Calculated properties

hybrid DFT (HSE06) run on aluminum arsenide AlAs, Cu-on-Al substitution (CuAl), lowest-energy structure taken separately for each charge (remark: the spin is unsure; not checked against measurements) finished: relaxation volume ΔV_rel of the 0 charge state = -3.1 Å3, minimum dE_f/dε over defect orientations for biaxial tensile strain in the (001) plane, charge state 0 = -17 meV/%, maximum dE_f/dε over defect orientations for biaxial tensile strain in the (001) plane, charge state 0 = 31 meV/%, strain derivative of the defect formation energy for uniaxial stress along [110] (tensile strain positive), charge state 0, minimum over defect orientations = -42 meV/%, highest slope of formation energy vs. tensile strain among defect orientations, uniaxial stress along [110], charge 0 = 25 meV/%
r2SCAN+rVV10 run on one-layer AlInS2Se sheet isostructural with α-In2Se3, atomic layers S-Al-Se-In-S counted from the bottom, uniform polarization switching, lattice not relaxed along the path, polar form with fourfold metal below (remark: not checked against measurements) finished: ΔEsw from the polar form = 186.82 meV per 5-atom cell, energy barrier for back-switching from the reversed polarization = 38.10 meV per 5-atom cell
hybrid DFT (HSE06) run on α-quartz GeO2 (P3121), Al-on-Ge substitution (AlGe), overall spin moment 1 μB when the defect charge is 0, 0 μB when it is -1 (remark: such barriers missed their lab check, and real ones can be far lower) finished: classical barrier to electron trapping by the defect in charge state 0, from configuration-coordinate curves = 1.23 eV, Marcus activation energy for electron capture by the defect in charge state 0 = 2.19 eV
HSE06 on r2SCAN geometries run on interstitial Co in amorphous ZrO2, mean over the most stable site of each cell (remark: not checked against measurements; a learned potential made the glass) finished: E(3+/2+) - E_VBM = 1.32 eV, E(2+/1+) - E_VBM = 3.91 eV
DD-PBE0 on r2SCAN geometries run on interstitial Co in amorphous La2O3, +2 charge state, Fermi level at the middle of the gap, averaged over supercells using the most stable site in each (remark: not checked against measurements; a learned potential made the glass; the glass settled further in some cells) finished: solution energy relative to a free cobalt atom = -4.00 eV
RPBE//rev-vdW-DF2 run on atomic Cl adsorbed on Si-terminated tetragonal WSi2(112) precovered with 4.8 CH3 per nm², 1.24 nm² cell (remark: the same calculation in rev-vdW-DF2 missed its lab check on clean surfaces) finished: adsorption energy E_ads (negative = bound) = -2.23 eV, adsorption energy penalty vs. the clean surface (positive = weaker binding) = 1.26 eV
r2SCAN+rVV10 run on α-cristobalite SiO2 (101) slab, NH2 coverage 4.9 nm⁻², etch step (*O)2SiF2 + HF(g) + NH3(g) → (*O)SiF3 + *OH + NH3(g) (HF breaking the Si-O back bond, with NH3 as the proton's relay; once the site has reacted with 1 HF), 1.63 nm² supercell (remark: the saddle covers only part of the step; the surface is metastable, as it has a lower form; charges from the smooth valence density) finished: Bader effective charge of the reacting Si atom at the reaction's saddle point = 3.28 e, Bader effective charge of the reacting O atom at the reaction's saddle point = -1.62 e, Bader effective charge of the reacting F atom at the reaction's saddle point = -0.81 e, Bader effective charge of the reacting N atom at the reaction's saddle point = -1.30 e
hybrid DFT (HSE06) run on bixbyite In2O3 (Ia-3), F-on-O substitution adjacent to a Zn-on-In substitution (FO–ZnIn), charge +1, spin 1/2, on the In site with 6 O at a mean 2.19 Å, about C1 symmetry, nucleus: O with 1 Zn at 2.05 Å and 3 In at 2.24 to 2.39 Å, 2.57 Å from the atom with the most spin finished: net p-electron spin within the atom's projector augmented-wave sphere = 0.363 electrons
DFT (r2SCAN) run on Al3V intermetallic (I4/mmm), interstitial C adjacent to an Al monovacancy (C_i–v_Al), empty 2b Al site, TiAl3-type (D0_22) structure finished: relaxation volume V_rel calculated with a supercell of 256 lattice sites = 1.3 Å3, distance from the point-defect atom to the closest vanadium atom = 1.93 angstrom, d(C–vac) = 1.78 angstrom
DFT (r2SCAN) run on amorphous mixed oxide of indium, gallium and zinc in the atomic proportions 3:2:1, Ga atom (with a share of the trapped electrons; neighbours O at 1.86, 1.87 and 1.89 Å; nearest metal In at 2.53 Å; 1.68 Å from the defect) at an O vacancy holding one H (charge -1; as H on metal; the missing O was bonded to 2 In and 1 Ga; nearest metals Ga at 1.7 Å, In at 1.8 Å, In at 2.2 Å, Ga at 3.1 Å and Ga at 3.4 Å) (remark: such values missed their lab check; a learned potential made the glass; it may ionize in a larger cell; metals trap two of the electrons, and in HSE06 such forms are almost never as stable as charge +1) finished: ⁷¹Ga quadrupolar coupling constant C_Q = -11.1 MHz, asymmetry parameter of the nuclear quadrupole interaction = 0.25
r2SCAN on HSE06 geometries run on aluminum nitride AlN, Ti-on-Al substitution adjacent to a Zn-on-Al substitution (TiAl–ZnAl), charge -1, spin 1/2, about Cs symmetry, nucleus: N with 3 Al at 1.87 Å and 1 Ti at 2.10 Å, 2.1 Å from the atom with the most spin finished: ¹⁴N nuclear quadrupole coupling constant = 0.25 MHz, Voronoi spin population of the atom = 0.031 electrons
HSE06 + one-dimensional multiphonon theory run on gallium nitride GaN, Ca-on-Ga substitution adjacent to a Mn-on-Ga substitution (CaGa–MnGa), overall spin moment 3 μB when the defect charge is 0, 4 μB when it is -1 (remark: such values missed their lab check badly, and real capture can be far faster) finished: direct nonradiative multiphonon electron capture cross section at T = 300 K, initial charge state 0 = 5.8e-20 cm², direct nonradiative multiphonon electron capture cross section at T = 150 K, initial charge state 0 = 3.5e-20 cm², direct nonradiative multiphonon electron capture cross section at T = 450 K, initial charge state 0 = 1.4e-19 cm², electron trapping coefficient at 300 K via direct multiphonon emission, trap charge state 0 prior to capture = 1.5e-12 cm³/s, local Arrhenius activation energy of the electron-capture cross-section σn at about 300 K, trap charge 0 before capture = 0.04 eV
rev-vdW-DF2 run on inward diffusion of S at the ferromagnetic Ni(100) surface, 1.8 S atoms/nm², from its most stable site on the surface to that 2.15 to 4.3 Å deep (remark: not checked against measurements; rough, as the saddle is mainly a motion of other atoms; the saddle leads to a state with a displaced host atom) finished: shift in activation energy due to zero-point vibrations = -0.01 eV, pre-exponential factor k0 of the rate coefficient at 300 °C = 4e+12 s⁻¹
DFT (r2SCAN) run on a-InGaZnO4 (cooling rate 270 K/ps), In atom (neighbours O at 2.14, 2.15, 2.25 and 2.43 Å; nearest metal Zn at 2.86 Å; 3.22 Å from the defect) with the most spin in its sphere at an O vacancy holding one H (charge 0; as H on metal; the missing O was bonded to 2 In and 2 Zn; nearest metals Zn at 1.7 Å, Zn at 1.8 Å, Ga at 2.7 Å, In at 2.7 Å and Ga at 3.3 Å) (remark: a learned potential made the glass; it may ionize in a larger cell; this form is never the stable one in HSE06) finished: s contribution to the local spin moment in the PAW sphere = 0.204 electrons, α minus β p-electron population in the atom's PAW sphere = 0.052 electrons, d contribution to the atomic spin moment inside the PAW sphere = 0.002 electrons
rev-vdW-DF2 run on the reaction AlH(CH3)2* + NiCl2* → AlH(CH3)2Cl* + NiCl* on Al-terminated Ni2Al3(10-11) (remark: this method puts whole depositions too far uphill) finished: reaction energy with each species adsorbed separately = -0.09 eV
harmonic transition-state theory on rev-vdW-DF2 run on surface step Rh(hfac)* → Rh(CF3C(O)CC(CF3)O)* + H* on Rh(100), hfac: hexafluoroacetylacetonate (remark: this method missed its lab check on barriers; a bond is so stretched that an adsorbate may be little more than its pieces; the barrier may be far too high, as the path may not begin at the reactant's lowest pose) finished: log10 kf(200 °C) in s⁻¹ = 5.9, log10 kf(300 °C) in s⁻¹ = 7.2, log10 kf(400 °C) in s⁻¹ = 8.1
r2SCAN+rVV10 run on freestanding (001)-oriented film of θ-phase Al2O3 (C2/m, 6 cation layers thick), Miller indices referred to a 11.8 × 2.9 × 5.6 Å cell, 2×1 surface cell, 1 NH3 adsorbed per 34 Å² cell on each surface (remark: not checked against measurements; sensitive to the arrangement of H) finished: change in ionization potential relative to the bare film (from the bulk VBM, averaged over both surfaces) = -3.10 eV
RPBE on r2SCAN geometries run on niobium nitride Nb4N3 (I4/mmm), Ta diffusing by the vacancy mechanism, replacing niobium, with a niobium-site vacancy as its partner (remark: not checked against measurements; activation energies built on it missed their lab check) finished: migration barrier within the (001) plane = 3.31 eV, Em (3D), upper bound = 4.20 eV, maximum saddle-point energy of the dopant-moving jumps, with the lowest dopant–vacancy pair as zero = 3.31 eV
optB88-vdW//rev-vdW-DF2 run on reaction Al(dmap)(CH3)2* → Al(CH3)2* + dmap* on Cu(111), dmap: 1-dimethylamino-2-propoxide (remark: the same calculation in rev-vdW-DF2 missed its lab check; DFT didn't follow the whole path) finished: forward activation barrier from the adsorbed reactant = 1.15 eV, saddle-point energy with respect to the gaseous reactant = 0.02 eV
B3LYP-D4/C-PCM run on aqueous etching of the Ge-O bond in a Ge(GeH3)2(OH)-OGeH3 cluster modelling native germanium oxide by anionic OH⁻, associative pathway, 3 additional explicit waters, etchant concentration 1 mol/L (remark: this method missed its lab check) finished: Gibbs free energy rise ΔG (25 °C, between the two barrier-defining points of ωB97M-V) = 39.9 kJ/mol
rev-vdW-DF2 run on CH3CH2CCHCHCHCH(ads) → CH3CH2CCHCCHCH(ads) + H(ads) on CoSi2(110) with mixed Co/Si termination (remark: this method missed its lab check) finished: forward activation barrier from the adsorbed reactant = 0.48 eV
r2SCAN with half a core hole run on amorphous In-Ga-O with In:Ga = 1:5, O atom (neighbours Ga at 1.84 Å (which has 4 O), Ga at 1.93 Å (6 O), Ga at 1.93 Å (5 O); 3.26 Å from the defect) at an O vacancy (charge 0; the missing O was bonded to 1 In and 3 Ga; nearest metals Ga at 1.3 Å, In at 2.2 Å, Ga at 2.4 Å, Ga at 3.0 Å and In at 3.5 Å), smeared by 1 eV, energy axis anchored to the peak position measured for ZnO (remark: not checked against measurements; a learned potential made the glass) finished: cross section at the 1st of 4 maxima in the O K-edge NEXAFS spectrum = 0.84 Mb, O K-edge XAS peak cross-section (peak 2 of 4) = 1.18 Mb, O K-edge XANES peak cross-section (peak 3 of 4) = 1.28 Mb, σ_peak (O K-edge, peak 4 of 4) = 0.85 Mb
optB88-vdW//rev-vdW-DF2 run on decomposition of surface-bound MoOCl3 to surface-bound MoOCl2 and Cl on Mo(110) with 7.1 coadsorbed CH3 per nm², 1.12 nm² surface supercell (remark: the same calculation in rev-vdW-DF2 missed its lab check on clean surfaces' barriers; the barrier may be too high, as the path starts above the reactants' lowest state; the saddle has no imaginary mode on a rigid slab; the layer rearranges into a higher form than its reference, and a lower one may exist; an earlier saddle may be higher) finished: saddle-point energy with respect to the gaseous reactant = -1.57 eV, transition-state energy relative to that on the clean surface, both referenced to the gas phase = 3.53 eV
r2SCAN+rVV10 run on ZrSSe/ZrS2 van der Waals bilayer midway between AbC AbC and AbC BcA stacking, upper ZrSSe layer with Se facing ZrS2, S facing vacuum and Zr in between, stacking listed bottom to top, anions in uppercase, layers strained to a common in-plane lattice constant (remark: not checked against measurements) finished: E − E(AbC AbC) = 25.14 meV per unit cell, vertical distance between the nearest atomic planes of adjacent layers = 3.203 angstrom, ΔV (top vacuum − bottom vacuum) = 64.3 mV
LAK on r2SCAN geometries run on amorphous In-Ga oxide (In:Ga = 1:2), H atom (neighbours Ga at 1.63 Å (which has 3 O), In at 2.27 Å (5 O); nearest O at 2.63 and 2.65 Å) at an O vacancy holding one H (charge 0; as H on metal; the missing O was bonded to 3 Ga; nearest metals Ga at 1.6 Å, Ga at 1.9 Å, Ga at 2.3 Å, In at 3.3 Å and In at 3.7 Å) (remark: not checked against measurements; a learned potential made the glass; it may ionize in a larger cell; this form is never the stable one in HSE06) finished: ¹H isotropic hyperfine coupling constant = 164 MHz, smallest-magnitude principal value of the ¹H hyperfine tensor = 160 MHz, principal value of A(¹H) with the second-largest magnitude = 163 MHz, principal hyperfine parameter Aii of ¹H (largest in magnitude) = 171 MHz
r2SCAN+rVV10 run on polar Pca2_1 Hf0.5Zr0.5O2(001) slab between the Ta faces of two TaN(111) electrodes shorted together, 8 cation monolayers, ordered alloy, rock-salt TaN coherently strained to the film, ideal abrupt single-domain model, polarization with respect to cubic fluorite (Fm-3m), O-deficient top interface with 1/2 O missing per outermost cation, P toward the top interface (remark: not checked against measurements) finished: average out-of-plane polar displacement of cations relative to anions in the bulk = 0.29 angstrom
r2SCAN on HSE06 geometries run on m-HfO2, N-on-O substitution adjacent to interstitial Cu (N_O–Cu_i), charge +1, spin 1/2, on the O site with 3 Hf at a mean 2.08 Å, about C1 symmetry, nucleus: N with 1 Cu at 1.90 Å and 3 Hf at 2.09 to 2.14 Å, part of the defect, 1.9 Å from the atom with the most spin finished: ¹⁴N nuclear quadrupole coupling constant = 3.03 MHz, Voronoi spin population of the atom = 0.162 electrons
DFT (r2SCAN) run on vanadium silicide VSi2 (P6222), C40-type, [2-1-10] tensile loading, transverse and shear stresses relaxed (remark: not checked against measurements; run without spin, though a magnetic state lies lower at the highest stress) finished: nominal tensile strain at the stress maximum = 17.5 %
HSE06 + one-dimensional multiphonon theory run on cubic BAs (F-43m), interstitial H (H_i), overall spin moment 0 μB when the defect charge is +1, 1 μB when it is 0 (remark: from an extrapolated curve; other routes probably dominate; such values missed their lab check badly, and real capture can be far faster) finished: direct nonradiative multiphonon electron capture cross section at T = 300 K, initial charge state +1 = 3.2e-20 cm², direct nonradiative multiphonon electron capture cross section at T = 150 K, initial charge state +1 = 5.8e-22 cm², direct nonradiative multiphonon electron capture cross section at T = 450 K, initial charge state +1 = 5.7e-19 cm², electron trapping coefficient at 300 K via direct multiphonon emission, trap charge state +1 prior to capture = 6.2e-13 cm³/s, local Arrhenius activation energy of the electron-capture cross-section σn at about 300 K, trap charge +1 before capture = 0.18 eV
r2SCAN + a Boltzmann size-effect model run on molybdenum cobalt boride MoCo2B4 (Immm), monocrystalline with (111) top facet, current flow along [1-10], zero surface specularity (remark: not checked against measurements; its bulk resistivity comes from a calculation that missed its lab check) finished: resistivity of a 5 nm wide square wire at 295 K = 34.9 μΩ·cm, resistivity of a 10 nm wide square wire at 295 K = 22.2 μΩ·cm, resistivity of a 20 nm wide square wire at 295 K = 15.7 μΩ·cm
DFT (r2SCAN) run on tantalum carbide TaC (Fm-3m), Rh diffusing by the vacancy mechanism, replacing carbon, with a carbon-site vacancy as its partner (remark: not checked against measurements) finished: solute–vacancy binding energy (positive = attractive) = 0.11 eV
r2SCAN+rVV10 run on Sn_3 supported on CH3-passivated Si(111), every top-layer Si atom capped by a single CH3, unreacted adsorbed state (remark: this method missed its lab check; may include a change of the surface itself) finished: energy of the heaped or upright form relative to the flat-lying form = 0.02 eV